Computed values

antiperovskite Sr3PbO in Pm-3m; PBE+D3(BJ); VRH shear modulus G 36.38 GPa; polycrystalline Young's modulus (Hill) 85.01 GPa; c$_{11}$ 85.98 GPa; c$_{12}$ 21.10 GPa; c$_{44}$ 39.27 GPa; polycrystalline Poisson's ratio ν (Hill average) 0.168
tetragonal CsAg$_{4}$Se$_{3}$ in #123; PET-OMAD-S (machine-learned potential); VRH shear modulus G 9.89 GPa; polycrystalline Young's modulus (Hill) 27.06 GPa; c$_{11}$ 46.76 GPa; c$_{12}$ 27.61 GPa; c$_{13}$ 29.62 GPa; c$_{33}$ 40.16 GPa
Cu4GeSiO8 in I-4; MACE-MPA-0 (machine-learned potential); VRH shear modulus G 21.78 GPa; polycrystalline Young's modulus (Hill) 61.32 GPa; c$_{11}$ 130.5 GPa; c$_{12}$ 107.6 GPa; c$_{13}$ 101.9 GPa; c$_{33}$ 116.8 GPa
tetragonal ordered In$_{0.5}$Ga$_{0.5}$N in #123; PET-OMat-S (machine-learned potential); VRH shear modulus G 106.6 GPa; polycrystalline Young's modulus (Hill) 265.1 GPa; c$_{11}$ 338.9 GPa; c$_{12}$ 50.53 GPa; c$_{13}$ 125.8 GPa; c$_{33}$ 266.5 GPa